KBa2TlI6 (#146), neutral point defect V_Ba (site 2 of 2), 30-atom supercell, referenced to the pure elements; r2SCAN; formation energy E_f 6.95 eV
Sc6Ga2N (111) surface (#225), d_slab = 10.0 Å; HSE06; calculated band gap 0.00 eV
Fe4Co8SiGe3 (Pm-3m); MS2 (remark: doubtful: it includes the strain energy of another functional's geometry); enthalpy of mixing ΔH_mix from the Fm-3m end members FeCo2Ge and FeCo2Si 1.400 meV per atom
FeCoPtNi (100) surface (#119), d_slab = 5.5 Å; r2SCAN; N(E) within ~0.2 eV of E_F 0.818 states/eV per atom; spin polarization near E_F -62.38 %; largest single-site spin moment (m_max) 3.317 μ_B
YPSe4 (P-1); LDA (remark: doubtful); orientationally averaged effective hole mass (harmonic average) 1.091 m_0
Ca3MgPd8 (#8), neutral point defect Mg_Pd (site 3 of 4), cell size N_atoms = 36; TM; N(E) within ~0.4 eV of E_F 0.505 states/eV per atom
Ti2VC2 (#12), neutral point defect Vac_C (next to 5 Ti and 1 V), 30-atom supercell, referenced to the pure elements; PET-OMat-S (machine-learned potential); formation energy E_f 1.94 eV
PtAu3, film, in (110) orientation,, approximately 8 Å thick, {100} in cubic notation, with silver replacing the outermost gold; LDA; calculated band gap 0.00 eV